Simulation summary

Q: What does PBE give for VNbC2 in P4/mmm?
A: The a is 3.079 Å, the c-axis lattice parameter is 4.335 Å, the crystal density is 6.784 g cm⁻³ and the average nearest-neighbor distance is 2.168 Å.

Q: What does r2SCAN give for Li2TaNbO6 in R3 (4 GPa)?
A: The a is 5.080 Å, the c-axis lattice parameter is 13.73 Å, the crystal density is 6.228 g cm⁻³ and the average nearest-neighbor distance is 1.913 Å.